{"formula": "otherwise clean AlN(10-10)", "case": "reaction NH2* → NH* + H* (decomposition of an adsorbed fragment; the group's H moves to a surface N atom that is three or more bonds from its site, and its N atom bonds to a surface Al atom that is two bonds from its site) at two bonded surface atoms (Al-NH2 and N-H), 1.23 nm² cell", "xc": "RPBE//r2SCAN+rVV10", "remark": "r2SCAN+rVV10 missed its lab check on barriers", "forward barrier from an intermediate state [eV]": 1.43, "activation energy of the reverse reaction [eV]": 0.75}
{"formula": "aqueous [VOCl(OH)(H2O)3]⁺", "case": "distorted octahedral, singlet", "xc": "ωB97M-V/SMD//B3LYP-D4 with no outer waters", "highest occupied MO energy [eV]": -11.065, "lowest unoccupied molecular orbital (LUMO) energy (state may be diffuse) [eV]": -1.722, "solvation energy ΔE_solv in implicit solvent [kJ mol⁻¹]": -389.7, "dipole moment relative to the centre of mass [D]": 15.40}
{"formula": "O atom in an interstitial position near the boundary between orthorhombic HfO2(100) and amorphous SiO2", "case": "site in a-SiO2 at 6.2 Å from interface no. 2, coordinated by 2 Si in the 0 state and by 2 Si in the -2 state", "xc": "r²SCAN", "remark": "one site in one model; its depth differs with its charge; the same calculation in HSE06 missed its lab check", "trap energy above the o-HfO2 valence band maximum, 0/-2 transition [eV]": 1.98}
{"formula": "the gas-phase reaction RhCp(cod) + H2 → RhH(cod) + CpH", "case": "cod: 1,5-cyclooctadiene", "xc": "r2SCAN-D4//PBE0-D3(BJ)", "remark": "not checked against measurements", "ΔH(298 K) of reaction [kJ mol⁻¹]": 206.7}
{"formula": "electron-induced heterolytic cleavage of gas-phase W(NO) into the W cation and the NO anion", "xc": "CCSD(T)//ωB97X-D3(BJ)", "remark": "not checked against measurements; some of this molecule's thresholds have a large triples correction; a ground state's spin is unsure", "thermochemical threshold Eth(0 K) [eV]": 10.54}
{"formula": "aqueous [Al(C2O4)2(H2O)2]⁻", "case": "octahedral, singlet, ligand bound by 4 carboxyl O; ligand, in any protonation state: oxalate", "xc": "ωB97M-V/SMD//B3LYP-D4 with no outer waters", "IAO net charge q(Al) [e]": 1.48, "mean intrinsic atomic orbital charge per oxalate ligand [e]": -1.44, "average IAO charge per water ligand [e]": 0.21, "most positive H atomic charge (IAO) [e]": 0.449}
{"formula": "atomic F adsorbed on Ru(0001) precovered with 7.9 O per nm²", "case": "1.02 nm² cell", "xc": "RPBE//rev-vdW-DF2", "remark": "the same calculation in rev-vdW-DF2 missed its lab check on clean surfaces", "chemisorption or physisorption energy (negative if bound) [eV]": -3.32, "adsorption energy relative to that on the clean surface (positive = destabilized) [eV]": 0.41}
{"formula": "amorphous In-Ga-Zn oxide (In:Ga:Zn = 2:1:1)", "case": "O atom (neighbours Zn at 2.05 Å (which has 4 O), In at 2.15 Å (6 O), In at 2.17 Å (6 O), In at 2.20 Å (3 O); 3.39 Å from the defect) at an O vacancy (charge 0; the missing O was bonded to 1 In and 2 Ga; nearest metals In at 1.5 Å, Ga at 1.7 Å, Ga at 2.8 Å, Zn at 3.2 Å and Zn at 3.3 Å)", "xc": "r²SCAN", "remark": "such values missed their lab check; a learned potential made the glass", "¹⁷O quadrupolar coupling constant C_Q [MHz]": 2.70, "asymmetry parameter η of the electric field gradient tensor": 0.69}